First-principles data

Sc2CuSn (F-43m) | PET-MAD-S 1.6 (machine-learned potential) (remark: doubtful: the cell is unstable against strain in DFT) | elastic stiffness c11 48.81 GPa | elastic stiffness c12 95.59 GPa | elastic stiffness c44 -20.14 GPa
cadmium gallium hafnium oxide CdGa2HfO6 (P-3m1) | rVV10 | B0 162 GPa
magnesium vanadium oxide MgVO3 (Cmcm), -2% uniaxial strain along [001] | HISS | magnetic moment 0.20 Bohr magnetons per atom
C15 RbBi2, on the lattice of CsBi2 | WC (remark: doubtful) | electronic density of states near the Fermi level (within about 0.2 eV) 0.689 states/eV per atom
Ca4PAsBr2 (P2/m) | DFT (LDA) (remark: doubtful: it includes the strain energy of another functional's geometry) | formation enthalpy -1.72 eV atom⁻¹
scandium indium aluminum nitride ScIn2AlN4 (Amm2), at 12 GPa | PET-MAD-S 1.6 (machine-learned potential) | mean atomic volume 13.0 Å³ per atom
rock-salt magnesium telluride | DFT (r2SCAN) | lattice parameter a 5.944 Å | crystallographic density Dx 4.803 g/cm3 | nearest-neighbor distance averaged over all atoms 2.972 Å | average distance from Te to its 6 nearest neighbors 2.972 Å; vs observed: MgTe (wurtzite, P63mc): density = 3.85 g/cm³
Ga4Ge4Te3S (Pm) | hybrid DFT (HSE06) (remark: doubtful: it includes the strain energy of another functional's geometry) | ΔE_mix vs. R-3m GaGeTe and R-3m GaGeS 7.425 meV per atom
Fe3CoSn8 intermetallic (P422) | hybrid DFT (HSE06) (remark: doubtful: the cell isn't fully relaxed) | mean atomic volume 20.2 Å³ per atom
Ga2SSe2 (Imm2) | PBEsol on HSE06 bands + spin-orbit coupling | electron mobility (directional average, 300 K) 358.5 cm² V⁻¹ s⁻¹ | average electron mobility in the strained plane at room temperature 359.1 cm² V⁻¹ s⁻¹ | mobility of electrons along the normal to the strained plane at room temperature 357.3 cm² V⁻¹ s⁻¹ | p-type carrier mobility at room temperature (orientational average) 12.99 cm² V⁻¹ s⁻¹ | mean in-plane hole mobility at room temperature (plane of strain) 14.65 cm² V⁻¹ s⁻¹ | 300 K hole mobility in the direction normal to the strained plane 9.656 cm² V⁻¹ s⁻¹
CoAl4 intermetallic (R-3m) | DFT (r2SCAN) | lattice parameter a 2.784 Å | cell length c 32.25 Å | crystallographic density Dx 3.842 g/cm3 | nearest-neighbor distance averaged over all atoms 2.583 Å
Na2La4Ta2S11O (P1), at 6 GPa | DFT-PBEsol | mean atomic volume 20.0 Å³ per atom
BaSr3Ca2O6 (C2/m) | DFT (r2SCAN) (remark: doubtful) | effective mass of electrons 0.54 m₀
GaAl3AsSb3 (P3m1), -1.2% uniaxial strain along [0001] | revM06 | calculated Eg^dir 1.626 eV | strain energy per atom 2.634 meV per atom | σ (uniaxial, tension positive) -1.915 GPa
Ta2PtGa3 intermetallic (R-3m) | HISS | calculated energy gap 0.00 eV
ordered Mg0.2Zn0.8Te (I-4m2) | PET-MAD-S 1.6 (machine-learned potential) | VRH shear modulus G 21.28 GPa | Young's modulus (Voigt–Reuss–Hill average) 55.00 GPa | elastic stiffness c11 77.91 GPa | elastic stiffness c12 18.78 GPa | elastic stiffness c13 34.99 GPa | elastic stiffness c33 63.94 GPa
lithium hexafluorotitanate (P-31m) | DFT (r2SCAN) | total (electronic + ionic) dielectric constant 10.0
rubidium indium selenide RbInSe (Cmcm) | DFT (r2SCAN) | formation enthalpy -0.97 eV atom⁻¹
NiAu intermetallic (P4/nmm), at 8 GPa | PET-OMat-S (machine-learned potential) (remark: without LO-TO splitting) | highest optical phonon frequency at Γ 253 cm⁻¹
Zn2Ge2P3Sb (C2) | DFT (LDA) (remark: doubtful: it includes the strain energy of another functional's geometry) | formation enthalpy -0.11 eV atom⁻¹
ordered Sr0.8Ca0.2O (I4/m) | SevenNet-l3i5 (machine-learned potential) | VRH shear modulus G 56.57 GPa | Young's modulus (Voigt–Reuss–Hill average) 138.9 GPa | elastic stiffness c11 164.1 GPa | elastic stiffness c12 47.39 GPa | elastic stiffness c13 44.42 GPa | elastic stiffness c33 165.7 GPa
In4Ga3As7 (R3m) | HISS | calculated Eg^dir 0.741 eV
Pb3Si2 (R-3m), on the lattice of Sn3Si2 | PET-OMat-S (machine-learned potential) (remark: without LO-TO splitting) | highest optical phonon frequency at Γ 463 cm⁻¹
LaAg3Zn intermetallic (Cm) | DFT-PBEsol | min. optical phonon freq. at Γ (imag. as negative) 31.23 cm⁻¹ | electron-phonon coupling parameter 0.542 | electron MFP at room temperature 4.664 nm
Cs2MgPbSe4 (I-42m) | hybrid DFT (HSE06) | crystallographic density Dx 4.888 g/cm3 | nearest-neighbor distance averaged over all atoms 2.874 Å | lattice parameter a 8.780 Å | cell length c 7.169 Å | average distance from the Se site to its 2 nearest neighbors 2.642 Å
Cu3AsS2Se2 (C2) | DFT (r2SCAN) | electronic density of states near the Fermi level (within about 0.2 eV) 0.166 states/eV per atom
Au2CuSbS4 (I-42m) | hybrid DFT (HSE06) | formation enthalpy -0.05 eV atom⁻¹
Na2ZnSiS2Se2 (Fmm2), +2.4% biaxial strain in the (010) plane | DFT (r2SCAN) | mean atomic volume 25.1 Å³ per atom
ordered Hg0.375Zn0.625S (P3m1) | PBEsol+D3 (remark: doubtful: it includes the strain energy of another functional's geometry) | formation enthalpy -0.61 eV atom⁻¹
Ge5C3 (Cm), +1% biaxial strain in the (001) plane | DFT-PBEsol | calculated energy gap 0.00 eV
indium bismuth antimonide In4BiSb3 (P-43m), +2.4% uniaxial strain along [001], other dimensions held | DFT (r2SCAN) | nearest-neighbor distance averaged over all atoms 2.878 Å | shortest Bi–neighbor distance in the first coordination shell 2.921 Å | longest Bi–X distance (X = first-shell neighbor) 2.921 Å
Li2BiIO6 (Fm-3m) | hybrid DFT (HSE06) | crystallographic density Dx 5.322 g/cm3 | lattice parameter a 8.225 Å | average distance from the Li site to its 12 nearest neighbors 2.915 Å